We ran GGA-PBE on Hf2TiSiO8 (space group Cmm2) and found that its unit cell dimension a is 6.545 Å, its b is 6.599 Å and its c-axis lattice parameter is 6.093 Å.

We ran PBE+D3(BJ) on the I_Te defect (site 1 of 5) in ordered HfSe₀.₇₅Te₁.₂₅ (space group P3m1, no. 156) (sublattice concentration 1/15) and found that its unit cell dimension a is 3.811 Å, its c-axis lattice parameter is 25.86 Å, its average distance from the dopant site to its 3 nearest neighbors is 2.965 Å and its ΔV_atom/V_atom is 0.380 %.

We ran GGA-PBEsol on ordered Zr₀.₂Ti₀.₈N (space group R-3m, no. 166) and found that its unit cell dimension a is 3.024 Å and its c-axis lattice parameter is 37.09 Å.

We ran GGA-PBEsol on a 2D sheet of Bi1 C2 V1 and found that its unit cell dimension a is 3.334 Å, its mean distance to the closest neighbouring atom is 2.016 Å, its geometric thickness (center to center of the outermost atoms) is 3.425 Å and its mean nearest-neighbour (NN) distance of bismuth for a coordination number of 3 is 2.259 Å.

When rocksalt ZrC (space group Fm-3m, no. 225) is calculated with GGA-PBE, the unit cell dimension a is 4.710 Å, the density is 6.561 g cm⁻³, the mean distance to the closest neighbouring atom is 2.355 Å and the mean nearest-neighbour (NN) distance of zirconium for a coordination number of 6 is 2.355 Å. Experimentally, it has a = 4.683 Å (NaCl type, 296 K) and a density of 6.56 g/cm³ (cubic, theoretical).

When Bi substituting for Ge (next to 2 Ge, 4 Ni and 2 Pd) in PdNi3Ge2Si2 (space group Pm) (12.5% Bi) is calculated with GGA-PBE, the unit cell dimension a is 5.454 Å, the b is 3.457 Å, the c-axis lattice parameter is 6.004 Å, the average distance from the dopant site to its 8 nearest neighbors is 2.759 Å and the ΔV_atom/V_atom is 3.071 %.

We ran GGA-PBE on ScGaMgO4 (space group R3m) and found that its unit cell dimension a is 3.333 Å, its c-axis lattice parameter is 25.33 Å, its density is 4.149 g cm⁻³, its mean distance to the closest neighbouring atom is 1.991 Å and its shortest interatomic distance is 1.925 Å.

We ran GGA-PBEsol on Bi substituting for Ge (site 1 of 2) in Ge2Sn3 (space group C2/m) (1 in 12) and found that its unit cell dimension a is 7.694 Å, its b is 4.439 Å, its c-axis lattice parameter is 18.23 Å, its average distance from the dopant site to its 4 nearest neighbors is 2.890 Å and its ΔV_atom/V_atom is 2.298 %.